Simulation summary

Formula	Symmetry	Method	E_f [eV per atom]	experiment
tetragonal CuMgNi2O4	I4/mcm	r2SCAN+U	-1.6	-
monoclinic Al2SnO5	C2/c	r2SCAN+rVV10	-2.8	-
orthorhombic CuMg2NiO4	Imma	r2SCAN+U	-2.0	-
ice VIII (H2O)	I41/amd	r2SCAN0	-1.1	H2O (ice I (hexagonal), P63/mmc): formation enthalpy -292.72 kJ/mol (273 K)
hexagonal Ba2MnAlN3	P63mc	r²SCAN	-0.8	-
monoclinic LaFeSnO5	Pc	r2SCAN+U+rVV10	-2.5	-
In2UO6	Pbcn	r2SCAN+rVV10	-2.5	-
tetragonal Y2AgCuO4	P-4m2	r²SCAN	-2.5	-
monoclinic MnZr3N5	P2/m	r²SCAN	-1.5	-
orthorhombic CoTi2WN5	Cmme	r²SCAN	-0.8	-
tetragonal MgTaSbO6	P-421m	r2SCAN+rVV10	-2.6	-
hexagonal NaHgP	P63/mmc	r²SCAN	-0.3	-